| Formula | System | Theory | Remark | BDE(0 K) [eV] |
|---|---|---|---|---|
| gas-phase dissociation BF3(NCMe) → BF2(NCMe) + F | NCMe: acetonitrile | CCSD(T)//ωB97X-D3(BJ) | not checked against measurements | 6.01 |
| gas-phase dissociation LaH(OMe)2 → La(OMe)2 + H | - | PBE0-D3(BJ)//ωB97X-D3(BJ) | not checked against measurements | 2.64 |